First-principles data

Crystal  Space group  Case  Theory  Remark  Highest single-atom vibrational wavenumber with all other atoms frozen [1/cm]  Middle principal Einstein frequency of the atom with the rest of the lattice held fixed [1/cm]  Lowest principal Einstein frequency of the atom with the rest of the lattice held fixed [1/cm]
wurtzite GaN  P6<sub>3</sub>mc, #186  silicon substituting for gallium neighboring magnesium substituting for gallium (Si<sub>Ga</sub>–Mg<sub>Ga</sub>), charge 0, C1 symmetry, atom: the defect's Si, with 4 N as neighbours  DFT-r2SCAN  -  571  531  521
zinc-blende Si<sub>0.5</sub>Ge<sub>0.5</sub>  F-43m, #216  fluorine at an interstitial site neighboring antimony substituting for silicon (F<sub>i</sub>–Sb<sub>Si</sub>), an ordered alloy, charge 0, Cs symmetry, atom: the defect's F, with 1 Si as neighbours  DFT-r2SCAN  the defect has a further local mode, which wasn't calculated  302  254  237